Calculated properties

crystal & space group & method & density of states at the Fermi energy [per eV per atom] \\
\hline
Sr$_2$Pt$_4$Zn$_3$Si & P$\bar{4}$m2 & DFT-r2SCAN & 0.44 \\